DFT results

tetragonal La4In2O (lanthanum indium oxide) in #139, (100)-oriented surface, film thickness 9.8 Å / PBEsol / surface formation energy 0.9 J m⁻²